Crystal; Space group; Method; Result; experiment
MgRuPtAl; F-43m; PET-OMat-S (machine-learned potential); "longitudinal sound speed in the polycrystalline material 5.329 km/s; polycrystalline transverse sound velocity 3.027 km/s; elastic Debye temperature θD 411.1 K"; -
AgTlSe2; R-3m; r2SCAN+D3(BJ); theoretical VBM–CBM gap 0.00 eV; AgTlSe2 (phase not stated): band gap = 0.72 eV
Ni2CuIn; P4/mmm; LDA; "electronic density of states near the Fermi level (within about 0.2 eV) 0.329 states/eV per atom; Fermi velocity averaged over the Fermi surface 4.613 10⁵ m/s"; -
CsClF; I4/mmm; DD-r2SCANH; theoretical VBM–CBM gap 6.97 eV; -